DFT results

Hf6ZnIn (P4/mmm) / DFT-r2SCAN / mean Bader charge (Hf): 0.41 e / mean Bader charge (Zn): -1.17 e / mean Bader charge (In): -1.31 e
Zr6CoSe2 (P-62m) / DFT-r2SCAN / mean Bader charge (Zr): 0.88 e / mean Bader charge (Co): -2.02 e / mean Bader charge (Se): -1.63 e
Fe1 Hf1 Ir1 Ti1 (#216) / DFT-r2SCAN / mean Bader charge (Hf): 1.56 e / mean Bader charge (Ti): 1.43 e / mean Bader charge (Fe): -0.63 e / mean Bader charge (Ir): -2.36 e
Mg3Nb2O8 (Cmce) / DFT-r2SCAN / mean Bader charge (Mg): 1.77 e / mean Bader charge (Nb): 2.71 e / mean Bader charge (O): -1.34 e
Cu1 N2 Ti4 Zn1 (#187) / DFT-r2SCAN / mean Bader charge (Ti): 1.45 e / mean Bader charge (Cu): -1.05 e / mean Bader charge (Zn): -0.94 e / mean Bader charge (N): -1.90 e
Co1 K6 S4 (#186) / r²SCAN+rVV10 / mean Bader charge (K): 0.78 e / mean Bader charge (Co): 0.88 e / mean Bader charge (S): -1.39 e
CsPuO4 (P21/c) / r²SCAN+U / mean Bader charge (Cs): 0.91 e / mean Bader charge (Pu): 2.79 e / mean Bader charge (O): -0.93 e
Fe6Pd12N (R-3m) / DFT-r2SCAN / mean Bader charge (Fe): 0.88 e / mean Bader charge (Pd): -0.31 e / mean Bader charge (N): -1.59 e
F7 Mn1 Sc1 (#4) / r²SCAN+U / mean Bader charge (Mn): 2.31 e / mean Bader charge (Sc): 2.32 e / mean Bader charge (F): -0.66 e
SrNb4O6 (P4/mmm) / DFT-r2SCAN / mean Bader charge (Sr): 1.66 e / mean Bader charge (Nb): 1.58 e / mean Bader charge (O): -1.33 e
Sc6Ru5Pt (Immm) / DFT-r2SCAN / mean Bader charge (Sc): 1.51 e / mean Bader charge (Ru): -1.46 e / mean Bader charge (Pt): -1.79 e
FeHP2O7 (P21/c) / r²SCAN+U / mean Bader charge (Fe): 2.07 e / mean Bader charge (H): 0.66 e / mean Bader charge (P): 3.90 e / mean Bader charge (O): -1.50 e